Computed values

amorphous In2O3, O atom (bonded to 4 In; to 3 In without the defect; 3.24 Å from the defect) at interstitial H (charge -1; as H on metal; nearest metals In at 1.9 Å, In at 1.9 Å, In at 2.7 Å, In at 2.7 Å and In at 3.4 Å); r2SCAN (remark: not checked against measurements; a learned potential made the glass; usually not the lowest form at this charge; includes a lasting rearrangement of the glass; without the cell's charged background, about 0.2 eV higher per unit of positive charge; with the core hole its sign may differ); initial-state O 1s binding-energy shift (relative to its element's mean in the defect-free film) -0.07 eV; initial-state O 1s binding-energy shift (relative to the same atom without the defect) 0.16 eV
dried amorphous SiO2, with strained, exposed Si and 1.4 free OH per nm², band of the symmetric C-H stretch of CH3 bonded to Si (3 modes per cell) at the reacting site after the step O-H* + SiMe3(NMe2) → O-SiMe3* + HNMe2, 1.5 nm² cell; r²SCAN+rVV10 (remark: not checked against measurements; one small patch, and a learned potential made the glass; the product may have lower forms); infrared intensity (per cell, field normal to the surface) 5.9 km/mol
wurtzite gallium(III) nitride (P63mc), substitutional fluorine on the nitrogen site (F_N), total spin moment of 0 μB in the +2 charge state and 1 μB in the +1 charge state; DD-r²SCAN (remark: one charge is never the lowest (negative U); one vibration describes it poorly; from an extrapolated curve; such barriers missed their lab check, and real ones can be far lower); classical capture barrier from the configuration-coordinate curves (electron capture at charge +2) 0.06 eV; Marcus capture barrier (electron capture at charge +2) 0.07 eV; Marcus capture barrier (hole capture at charge +1) 0.80 eV
Ta(NH3)F3 adsorbate on an ε-TaN(10-11) slab with N termination; r²SCAN+rVV10//rev-vdW-DF2 (remark: the same calculation in rev-vdW-DF2 missed its lab check); formation energy (against Ta(s), HF(g), NH3(g) and H2(g)) -7.24 eV
outward diffusion of N at the ferromagnetic Co(0001) surface, N_sub → N_ads at 2.1 atoms nm⁻², minimum-energy sites, subsurface site taken within the first 2.15 Å; rev-vdW-DF2 + harmonic transition-state theory; log10 of the rate constant in s⁻¹ (200 °C) 7.3; log10 of the rate constant in s⁻¹ (300 °C) 8.2; log10 of the rate constant in s⁻¹ (400 °C) 8.9
a-Si:H with C_H = 10 at.% (simulation cell: H12Si108), reaction Si-H + HF → Si-F + H2 of one molecule with one Si-H bond, at one representative 1.5 Å bond, attacked Si with bond lengths Si–H 1.50 Å and Si–Si 2.35, 2.36 and 2.36 Å, leaving H bonded to 1 Si; rev-vdW-DF2 on r²SCAN+rVV10 geometries (remark: not checked against measurements; a learned potential made the glass; some cells of the glass have a lower form); energy of the molecule beside the bond before it reacts (relative to the free gas and the empty glass) -0.18 eV
two-atom system of uncharged O and Nb in free space, lowest-energy electronic solution found, vs. two non-interacting atoms; scalar-relativistic LDA (remark: not checked against measurements); interaction energy (0.45 Å apart) 903.5 eV; interaction energy (0.5 Å apart) 671.0 eV; interaction energy (0.6 Å apart) 380.3 eV; interaction energy (0.7 Å apart) 212.3 eV; interaction energy (0.8 Å apart) 116.1 eV; interaction energy (0.9 Å apart) 62.19 eV
polar o-phase (Pca21) ZrO2 (001) film with 3 layers of metal ions and vacuum on both sides, 1 O²⁻ relocated to the positive face from the negative face for every 53 Å², 1 by 2 surface cell, polar direction parallel to c; one-shot HSE06 on r²SCAN+rVV10 orbitals and geometries (remark: not checked against measurements; it may have no barrier to the lower form; only metastable; the k-mesh can miss a band edge); electron affinity (from the bulk band edge, polarization's positive face) 3.46 eV; electron affinity (from the bulk band edge, polarization's negative face) 2.77 eV